Computed values

Task: estimate the r²SCAN+rVV10 result for C14H16N14Zn [C2/m].
Answer: elastic stiffness constant C44 2.1 GPa, elastic stiffness constant C55 5.5 GPa, elastic stiffness constant C66 1.5 GPa, elastic stiffness constant C15 -0.9 GPa, elastic stiffness constant C25 2.9 GPa and elastic stiffness constant C35 -2.2 GPa

Q: What does r²SCAN+U shifted to the HSE06 gap give for La2MnO5 [P2_1/c, no. 14]?
A: The E_onset (direct absorption, α = 1/μm) is 2.86 eV, the theoretical onset–gap separation (E_onset − E_gap) is 0.06 eV, the E_onset (direct absorption, α = 10/μm) is 3.38 eV, the 589 nm absorption coefficient due to k-conserving transitions is 0.00 per μm and the η_max of an ideal 0.5 μm thick solar cell (direct transitions only) is 6.1 %.